Computed values

When N_i-P_Si in 4H-SiC (4H polytype, charge 0, on the Si site with 4 C at 1.89 to 1.90 Å, atom: C with 1 N at 1.42 Å and 3 Si at 1.84 to 1.85 Å, 1.4 Å from the defect) is calculated with HSE06 ΔSCF on r²SCAN geometries (remark: such values missed their lab check), the ΔEB(C 1s) relative to the same site in the perfect lattice is 0.31 eV and the ΔEB(C 1s) relative to the perfect-crystal C site average is 0.34 eV.
We ran PBEsol ΔSCF on r²SCAN+rVV10 geometries on a C atom (bonded to 3 H and O; one of 3 alike) of intact adsorbed Al(OMe)3 on α-cristobalite SiO2(101) with 4.9 single silanols per nm² (coverage 0.61 per nm²) (remark: not checked against measurements) and found that its core-level C 1s binding-energy shift (relative to C bonded to 3 H and O in gaseous Al(OMe)3) is -0.41 eV.
We ran PBEsol ΔSCF on r²SCAN+rVV10 geometries on a C atom (in C4H10Ga; bonded to 2 H, C and Ga, and to Al of the surface) of reacted GaEt3 (split into C4H10Ga (on Al and O) and C2H5 (on Al)) on clean α-Al2O3(0001) (adsorption density 0.73 nm⁻²) (remark: not checked against measurements; other products may be lower) and found that its core-level C 1s binding-energy shift (relative to C bonded to 2 H, C and Ga in gaseous GaEt3) is 0.04 eV.
When a C atom (in C2H5; bonded to 2 H and C, and to Si of the surface; one of 2 alike) of reacted GaEt3 (split into C2H5Ga (on Ni) and 2 × C2H5 (on Si)) on bare (010) surface of NiSi (space group Pnma, b < a and b < c) (adsorption density 0.89 nm⁻²) is calculated with r²SCAN ΔSCF on r²SCAN+rVV10 geometries (remark: not checked against measurements; the thin slab distorts; the surface is metastable, as it has a lower form; other products may be lower), the core-level C 1s binding-energy shift (relative to C bonded to 2 H, C and Ga in gaseous GaEt3, after adding the adsorbate-free surface's work function) is -1.03 eV, the initial-state part of the C 1s shift (relative to C bonded to 2 H, C and Ga in gaseous GaEt3, after adding the adsorbate-free surface's work function) is 1.11 eV and the final-state (screening) part of the C 1s shift (relative to C bonded to 2 H, C and Ga in gaseous GaEt3, after adding the adsorbate-free surface's work function) is -2.14 eV.
When H_i-C_O in monoclinic HfO2 (charge +1, on the O site with 3 Hf at 2.04 to 2.14 Å, atom: C with 1 H at 1.09 Å, 1 O at 1.53 Å and 3 Hf at 2.18 to 2.84 Å, part of the defect) is calculated with PBEsol ΔSCF on r²SCAN geometries (remark: such values missed their lab check), the C 1s BE shift referenced to the C_i defect with charge +4 is -8.08 eV.
We ran RPBE ΔSCF on r²SCAN+rVV10 geometries on a C atom (in C4H10AlO; bonded to 3 H and C; one of 2 alike) of reacted AlMe2(OiPr) (split into C4H10AlO (on W) and CH3 (on W)) on clean W(110) surface (adsorption density 0.88 nm⁻²) (remark: not checked against measurements; other products may be lower) and found that its core-level C 1s binding-energy shift (relative to C bonded to 3 H and C in gaseous AlMe2(OiPr), after adding the adsorbate-free surface's work function) is -0.76 eV.
When a C atom (in C5H5; bonded to H and 2 C, and to Co of the surface; one of 5 alike) of reacted MgCp2 (split into C5H5Mg (on Co) and C5H5 (on Co)) on bare Co(0001) (coverage 1.19 per nm²) is calculated with PBEsol ΔSCF on r²SCAN+rVV10 geometries (remark: not checked against measurements; other products may be lower), the core-level C 1s binding-energy shift (relative to C bonded to H, 2 C and Mg in gaseous MgCp2, after adding the adsorbate-free surface's work function) is -0.88 eV.
We ran r²SCAN ΔSCF on r²SCAN+rVV10 geometries on a C atom (in C2CoNO3; bonded to O and Co) of reacted Co(CO)3(NO) (split into C2CoNO3 (on Al and Ru) and CO (on Ru)) on pristine RuAl (110) facet (adsorption density 1.00 nm⁻²) (remark: not checked against measurements; other products may be lower) and found that its carbon 1s binding energy plus the work function of the adsorbate-free surface, relative to the 1s binding energy of carbon bonded to oxygen and cobalt in Co(CO)3(NO) vapor is -3.36 eV, its initial-state part of the C 1s shift (relative to C bonded to O and Co in gaseous Co(CO)3(NO), after adding the adsorbate-free surface's work function) is -0.59 eV and its final-state (screening) part of the C 1s shift (relative to C bonded to O and Co in gaseous Co(CO)3(NO), after adding the adsorbate-free surface's work function) is -2.77 eV.
When a C atom (bonded to 3 H and Si; C-Si 1.87 Å) of intact adsorbed SiMe3(NMe2) on Ru(0001) with a quarter monolayer of atomic oxygen adsorbed at hcp hollows in a (2×2) arrangement (adsorption density 0.99 nm⁻²) is calculated with PBEsol ΔSCF on r²SCAN+rVV10 geometries (remark: not checked against measurements), the C 1s core-level shift vs. C bound to 3 H and Si in gas-phase DMATMS after adding the work function of the adsorbate-free surface is -0.69 eV.
We ran r²SCAN ΔSCF on r²SCAN+rVV10 geometries on a C atom (bonded to 3 H and N) of intact adsorbed HNEtMe on clean Si(100)-p(2×2) with buckled dimers (adsorption density 0.85 nm⁻²) (remark: not checked against measurements) and found that its core-level C 1s binding-energy shift (relative to C bonded to 3 H and N in gaseous HNEtMe) is 0.11 eV, its initial-state part of the C 1s shift (relative to C bonded to 3 H and N in gaseous HNEtMe) is 2.10 eV and its final-state (screening) part of the C 1s shift (relative to C bonded to 3 H and N in gaseous HNEtMe) is -1.99 eV.
When a C atom (bonded to 4 Si at 1.82 to 1.88 Å; 1.8 Å from the defect's centre; 2.3 Å into the 4H-SiC from the interface) at a Si dangling bond (backed by three C) (charge 0; spin moment 1 μB; 0.8 Å into the 4H-SiC from the interface) in a stack of SiO2-covered 4H-SiC(11-20) is calculated with HSE06 ΔSCF (remark: atoms' shifts narrowly missed their lab check; one small model of the interface; the mean of any spin-split line), the C 1s core-level shift relative to the same atom in the defect-free structure is 0.04 eV.
When a C atom (in C3H9Si; bonded to 3 H and Si; one of 3 alike) of reacted SiMe3Cl (split into C3H9Si (on O) and Cl (on Zr)) on hydroxylated monoclinic ZrO2(-111), with 4.5 bridging OH per nm² (coverage 0.75 per nm²) is calculated with HSE06 ΔSCF on r²SCAN+rVV10 geometries (remark: not checked against measurements; other products may be lower), the C 1s binding energy shift relative to C bonded to 3 H and one Si in gas-phase SiMe3Cl is -1.01 eV.
When a C atom (bonded to F and 2 C, and to Ga of the surface) of intact adsorbed hexafluorobutadiene on bare amorphous InGaZnO4 (coverage 0.86 per nm²) is calculated with PBEsol ΔSCF on r²SCAN+rVV10 geometries (remark: not checked against measurements; one small patch, and a learned potential made the glass; a bond of the surface opens), the core-level C 1s binding-energy shift (relative to C bonded to 2 C and F in gaseous C4F6) is -1.97 eV.
When a C atom (in C6H14NSi; bonded to H, N and 2 C; one of 2 alike) of reacted SiH3(NiPr2) (split into C6H14NSi (on Ir) and 3 × H (on Ir)) on clean Ir(111) surface (adsorption density 0.98 nm⁻²) is calculated with r²SCAN ΔSCF on r²SCAN+rVV10 geometries (remark: not checked against measurements; other products may be lower; the hole is probably overscreened in this small cell; a charge-transfer final state, so the main line may lie higher), the core-level C 1s binding-energy shift (relative to C bonded to H, N and 2 C in gaseous SiH3(NiPr2), after adding the adsorbate-free surface's work function) is 0.08 eV and the final-state (screening) part of the C 1s shift (relative to C bonded to H, N and 2 C in gaseous SiH3(NiPr2), after adding the adsorbate-free surface's work function) is -1.38 eV.
We ran HSE06 ΔSCF on r²SCAN+rVV10 geometries on a C atom (in C2H6N; bonded to 3 H and N; one of 2 alike) of reacted SiH(NMe2)3 (split into C4H13N2Si (on Al and N) and C2H6N (on Al)) on pristine AlN (10-10) facet (adsorption density 1.08 nm⁻²) (remark: not checked against measurements; other products may be lower) and found that its C 1s BE shift relative to C coordinated to 3 H and one N in tris(dimethylamino)silane (TDMAS) vapor is -1.00 eV.
When a C atom (in C2H8NSi; bonded to 3 H and N; one of 2 alike) of reacted SiH3(NMe2) (split into C2H8NSi (on Co and Si) and H (on Co and Si)) on bare CoSi2(111), ending in a Si-Co-Si trilayer (coverage 0.91 per nm²) is calculated with RPBE ΔSCF on r²SCAN+rVV10 geometries (remark: not checked against measurements; other products may be lower), the core-level C 1s binding-energy shift (relative to C bonded to 3 H and N in gaseous SiH3(NMe2), after adding the adsorbate-free surface's work function) is -0.78 eV.
We ran PBEsol ΔSCF on r²SCAN+rVV10 geometries on a C atom (in CO; bonded to O, and to 3 Rh of the surface) of the adsorbed product of the step CoCp(CO)2 → Co(C5H5)(CO)* + CO* on bare Rh(111) (coverage 1.01 per nm²) (remark: not checked against measurements; the product may have lower forms) and found that its shift in carbon 1s binding energy from that of carbon bonded to oxygen and cobalt in dicarbonyl(cyclopentadienyl)cobalt vapour, once the work function of the surface without the adsorbate is added is -2.15 eV.
When a C atom (in C3H9Si; bonded to 3 H and Si; one of 3 alike) of reacted SiMe3(OMe) (split into C3H9Si (on O) and CH3O (on Mo)) on p(2×1)-O/Mo(110) (0.5 ML, threefold hollow) (adsorption density 0.89 nm⁻²) is calculated with RPBE ΔSCF on r²SCAN+rVV10 geometries (remark: not checked against measurements; other products may be lower), the core-level C 1s binding-energy shift (relative to C bonded to 3 H and Si in gaseous SiMe3(OMe), after adding the adsorbate-free surface's work function) is -0.61 eV.
When a C atom (bonded to H and 2 C; one of 2 alike) of intact adsorbed thiophene on bare Cu(111) (coverage 1.14 per nm²) is calculated with RPBE ΔSCF on r²SCAN+rVV10 geometries (remark: not checked against measurements), the core-level C 1s binding-energy shift (relative to C bonded to H and 2 C in gaseous thiophene, after adding the adsorbate-free surface's work function) is -1.13 eV.
We ran r²SCAN ΔSCF on r²SCAN+rVV10 geometries on a C atom (in C12H27HfO3; bonded to 3 H and C; one of 9 alike) of the adsorbed product of the step N-H* + Hf(OtBu)4 → N-Hf(OtBu)3* + tBuOH on β-Si3N4 (0001) with surface densities of 6.0 nm⁻² for NH2 and 6.0 nm⁻² for NH (adsorption density 0.67 nm⁻²) (remark: not checked against measurements; the product may have lower forms) and found that its core-level C 1s binding-energy shift (relative to C bonded to 3 H and C in gaseous Hf(OtBu)4) is -1.09 eV, its initial-state part of the C 1s shift (relative to C bonded to 3 H and C in gaseous Hf(OtBu)4) is -0.30 eV and its final-state (screening) part of the C 1s shift (relative to C bonded to 3 H and C in gaseous Hf(OtBu)4) is -0.79 eV.